* In2GaAl3Sb6 in P-4m2, no. 115, neutral Sb vacancy (V_{Sb}) (site 1 of 3), 24-atom cell, μ_i = μ_i(pure element): HSE06 (remark: doubtful: it includes the strain energy of another functional's geometry) defect formation enthalpy ΔH_f 3.08 eV
* LaIrSbO in P4/nmm, neutral Sb-on-Ir antisite, 32-atom cell, from the pure elements: r2SCAN-L (remark: doubtful: it includes the strain energy of another functional's geometry) defect formation enthalpy ΔH_f 2.29 eV